{"compound": "Rh(111) with a Li(110) overlayer, coincidence cell 4", "method": "r2SCAN+rVV10", "work of separation [J/m²]": 2.71, "shortest distance across [Å]": 2.46, "contact potential [eV]": -1.91}
{"compound": "FeBO3(10-11) covered by SnO2(100)", "method": "r2SCAN+rVV10 with HSE06 band edges", "valence offset (film less substrate) [eV]": -0.487, "conduction offset (film less substrate) [eV]": -1.37}